Computed values

HSE06 predicts that a S-on-O substitution in rutile SnO₂ (charge +1, spin 1/2, about C2v symmetry, nucleus: Sn with 6 O at 2.04 to 2.08 Å, 4.85 Å from the atom with the most spin, mean of 4 alike) (remark: this charge is never the stable one; the isotropic part lacks core polarization) has an isotropic ¹¹⁹Sn hyperfine coupling a of 11.7 MHz and an axial ¹¹⁹Sn hyperfine coupling b (A∥ = a + 2b) of -1.38 MHz.